self-standing TiO<sub>2</sub>(111) film of 3 cationic layers derived from the bulk brookite structure, indexing cell: 9.2 × 5.4 × 5.1 Å, adsorbates: none; LDA on r2SCAN+rVV10 geometries (remark: not checked against measurements; these methods wrongly put other TiO2 phases below rutile); formation energy from the bulk rutile polymorph (P42/mnm): 390.6 meV per cation; bulk energy difference ΔE (parent crystal minus P42/mnm rutile): -31.7 meV per cation